Calculated properties

Crystal	Symmetry	System	Functional	Remark	m_e* [m_e]
calcium nitride fluoride	Fd-3m	-	HSE06	-	0.43
Ag2In2GeO6	C2/m	-	WC	-	0.41
Rb4GaI5	I4	-	PBEsol	doubtful	0.61
CaOBr	C2/m	2D sheet, 1 layer	r²SCAN+D3(BJ)	doubtful	0.87
Be3HgMg2Te6	Cm	-	PBEsol	doubtful	0.40
WSSe	Pmma	sheet, 4 layers	rVV10	doubtful	0.50
MgHgSi2P4	I-4	-	r2SCAN	-	0.27
MgCdZnSe3	P3m1	-	TASK	-	0.19
lanthanum yttrium oxide	C2/m	-	MS-PBEl	doubtful	1.34
Ba3CaZn2N2Sb2	Pm	-	WC	-	0.82
MgCd2ZnTe3S	Cm	-	LDA	-	0.10
Sn2SiSe2S2	Cm	-	r2SCAN	-	0.44